Calculations on near-interface N_Si in SiO2/4H-SiC (polar faces) (in 4H-SiC at a depth of 0.6 Å from its C-face (000-1) interface with SiO2 (no. 2), 4 C in the site's first shell) with HSE06 (remark: one site in one model; includes a wider rearrangement of the stack; its depth differs with its charge; this method missed its lab check) yield an effective correlation energy U (charge +2) of 0.65 eV and an effective correlation energy U (charge +1) of 2.60 eV.
With r2SCAN+rVV10 on rescaled r2SCAN geometries, we obtain for interstitial Cl (Cl_i) diffusion in hexagonal TaB2 (P6/mmm) (remark: not checked against measurements; the real crystal is probably full of vacancies, unlike this ideal one; the small cell strains the interstitial, raising its energy; the small cell strains the saddle, raising its energy) a migration barrier for diffusion within the (001) plane (without zero-point energy) of 0.92 eV and a migration barrier for diffusion within the (001) plane (with zero-point energy from r2SCAN) of 0.89 eV.
With r2SCAN+rVV10, we obtain for the reaction Si-O + HCl → Si-Cl + H-O of one molecule with one Si-O bond in standard-density a-SiO2 network prepared by the bond-switch technique (in the reactant complex for cleavage of one typical Si–O bond (length 1.62 Å, Si–O–Si angle 156°, Si center bound to 4 O, departing O to 2 Si)) (remark: the glass is a bond-switching model) a distance from the attacked Si to the leaving O of 1.62 Å, a distance from the attacked Si to the molecule's Cl of 3.73 Å, a distance from the molecule's Cl to the transferred H of 1.29 Å and a distance from the leaving O to the transferred H of 4.35 Å.
Calculations on F on O's site next to Mg on Zr's site in monoclinic ZrO2 (P21/c) (charge 0, spin 1/2, on the O site with 3 Zr at a mean 2.09 Å, about C1 symmetry, nucleus: Mg with 1 F at 2.06 Å and 6 O at 2.14 to 2.45 Å, part of the defect, 2.18 Å from the atom with the most spin) with PBEsol on HSE06 geometries (remark: this charge is never the stable one) yield a quadrupole coupling eQVzz/h of ²⁵Mg of -3.58 MHz and a net spin on the atom (in its Voronoi cell) of -0.002 electrons.
With HSE06 on r2SCAN geometries, we obtain for an O atom (bonded to 2 Ga and 1 Zn; to 1 In, 2 Ga and 1 Zn without the defect; 1.48 Å from the defect) at an O vacancy (charge +2; the missing O was bonded to 1 In, 1 Ga and 2 Zn; nearest metals Zn at 1.5 Å, Ga at 2.3 Å, In at 2.4 Å, Ga at 3.2 Å and Zn at 3.3 Å) in low-density non-crystalline InGaZnO4 (mass density 5.53 g/cm³) (remark: such values missed their lab check; a learned potential made the glass) a quadrupole coupling C_Q of ¹⁷O of 4.88 MHz.
With rev-vdW-DF2, we obtain for SiI3CH3 adsorbed on the Si/Ti termination of Ti5Si3(0001) (remark: this method missed its lab check on binding energies; the program warned about an electronic state; some starts fell apart, so it may be short-lived) a harmonic free energy of adsorption at 10 Pa (200 °C) of -0.45 eV, a harmonic free energy of adsorption at 10 Pa (300 °C) of -0.18 eV and a harmonic free energy of adsorption at 10 Pa (400 °C) of 0.09 eV.
Calculations on the aqueous conversion of [Hf(C4H4O5)(H2O)5]²⁺ (dodecahedral, singlet, ligand bound by 1 alcohol O and 2 carboxyl O, protonated at carboxyl O) to [Hf(C4H4O5)(H2O)6]²⁺ (dodecahedral, singlet, ligand bound by 1 alcohol O and 1 carboxyl O, protonated at carboxyl O) (balanced by liquid water; ligand, in any protonation state: L-malate) with PBE0-D3(BJ)/SMD//B3LYP-D4 with no outer waters (remark: not checked against measurements) yield a standard Gibbs energy change at 25 °C of 0.2 kJ/mol.
Calculations on a Rh-for-Co substitution in cubic CoSi2 (Fm-3m) with RPBE on r2SCAN geometries (remark: not checked against measurements) yield a solution energy (against bulk Rh and bulk Co) of -0.04 eV.
With G0W0@ωB97X-D3(BJ)//ωB97X-D3(BJ), we obtain for gaseous RhOBr (name: bromooxorhodium) (remark: not checked against measurements) a binding energy of occupied level 7 (counted from the highest, with levels of like energy grouped) of 10.9 eV, a binding energy of occupied level 8 (counted from the highest, with levels of like energy grouped) of 11.5 eV, a binding energy of occupied level 9 (counted from the highest, with levels of like energy grouped) of 12.1 eV, a binding energy of occupied level 10 (counted from the highest, with levels of like energy grouped) of 12.1 eV, a binding energy of occupied level 11 (counted from the highest, with levels of like energy grouped) of 12.5 eV and a binding energy of occupied level 12 (counted from the highest, with levels of like energy grouped) of 13.4 eV.
Calculations on Si-O cleavage by H2F3⁻(aq) in a borosilicate glass model (cluster: Si(OH)3-OB(OH)3⁻) (3 extra explicit H2O, [etchant] = 1 M, associative pathway) with PBE0-D3(BJ)/SMD//B3LYP-D4 (remark: this method missed its lab check; continuum solvation is poor at so high a charge) yield a Gibbs energy of the reactant complex relative to the separated reactants (25 °C) of -7.0 kJ/mol, a Gibbs energy of the first transition state relative to the separated reactants (Si-F forms, 25 °C) of 46.2 kJ/mol, a Gibbs energy of the first intermediate relative to the separated reactants (adduct, 25 °C) of 39.9 kJ/mol, a Gibbs energy of the second transition state relative to the separated reactants (H transfer, 25 °C) of 37.7 kJ/mol, a Gibbs energy of the second intermediate relative to the separated reactants (adduct, 25 °C) of 21.0 kJ/mol and a Gibbs energy of the third transition state relative to the separated reactants (Si-O breaks, 25 °C) of 24.8 kJ/mol.
With ωB97X-D3(BJ), we obtain for a gas-phase ligand-exchange intermediate (reactants ReF6 + AlI3, products ReF5I + AlFI2) (doublet (S = 1/2), with the breaking bond not yet broken and the forming bond already formed) a Re-F distance (bond that the reaction breaks) of 2.22 Å, a Re-F Mayer bond order (bond that the reaction breaks) of 0.32, a Al-I distance (bond that the reaction breaks) of 2.63 Å, a Al-I Mayer bond order (bond that the reaction breaks) of 0.61, a Re-I distance (bond that the reaction forms) of 2.75 Å and a Re-I Mayer bond order (bond that the reaction forms) of 0.83.
With HSE06 ΔSCF, we obtain for an N atom (bonded to 4 Ga at 1.93 to 1.97 Å; 3.2 Å from the defect's centre; 6.2 Å into the GaN from the interface at the N face (000-1) of GaN) at an N vacancy (charge +1; 6.2 Å into the GaN from the interface at the N face (000-1) of GaN) in a stack of Al0.25Ga0.75N coherently grown on (0001)-oriented GaN (remark: atoms' shifts narrowly missed their lab check; one small model of the interface; the alloy is an ordered stand-in) a core-level N 1s binding-energy shift (relative to the mean line inside the GaN without the defect) of 0.41 eV.